Simulation summary

TaNa<sub>2</sub>CsSe<sub>4</sub> in I-42m, No. 121 / hybrid DFT (HSE06) / electron effective mass m* 0.92 m₀
BiBr3 in R-3 / LDA (VWN) / electron effective mass m* 0.69 m₀
Cu5InF8 in C2/m / DFT (r2SCAN) (remark: doubtful: it relaxed to a cell whose proportions differ from the given one's by over 8%) / electron effective mass m* 1.41 m₀
ordered In<sub>0.5</sub>Ga<sub>0.5</sub>BN<sub>2</sub> in I-42m, No. 121 / DFT (r2SCAN) / electron effective mass m* 0.28 m₀